{"compound": "Nb3Ga2C", "space_group": "No. 213", "method": "r2SCAN+D3(BJ)", "calculated bandgap [eV]": 0.0}
{"compound": "CoNiSi4", "space_group": "No. 59", "method": "r²SCAN", "calculated bandgap [eV]": 0.0}